An O atom (neighbours Ga at 1.80 Å (which has 4 O), Zn at 1.90 Å (4 O), Zn at 1.95 Å (4 O)) in amorphous InGaZnO4 (non-defective cell, melt-quench realization 2, spectrum broadened by 1 eV, photon energies calibrated using the experimental ZnO peak) was studied in r2SCAN with a full core hole (remark: not checked against measurements; a learned potential made the glass), where its oxygen K-shell absorption cross-section σ at the spectrum's only peak equals 1.19 Mb.